Simulation summary

La3PrFe4O12 (Pm) / r²SCAN+U (remark: 4f levels left out) / calculated bandgap 2.69 eV
MgFeV2O8 (P-1) / r²SCAN+U / magnetic moment 0.00 μ_B/atom
CrTiSiO5 (P-1) / r²SCAN+U (remark: the magnetic order is undecided) / magnetic moment 0.00 μ_B/atom
Li4Ni3GaGe2 (R3m) / r2SCAN / formation energy per atom -0.35 eV/atom